Simulation summary

Crystal	Symmetry	Case	Functional	Result
zircon (ZrSiO₄)	-	interstitial H next to a Zr vacancy defect, charge -1, C1 symmetry	RPBE at r2SCAN's lattice	length of the defect's H-O bond 0.983 Å; H···O distance from the defect H atom to the nearest acceptor it points toward 2.042 Å; d(O–O) at the defect 1.499 Å
theta-aluminium oxide	-	interstitial H next to an Al vacancy defect, charge -2, Cs symmetry	RPBE at r2SCAN's lattice	bond length r(H–O) at the defect centre (100-site cell, one-point Brillouin-zone sampling) 0.969 Å; H···O distance from the defect's H to the nearest acceptor it faces (100-site supercell, single k-point) 2.164 Å
α-quartz germanium oxide	P3₁21	interstitial H, charge +1, C1 symmetry	PBEsol at r2SCAN's lattice	length of the defect's H-O bond 1.023 Å; H···O distance from the defect H atom to the nearest acceptor it points toward 1.812 Å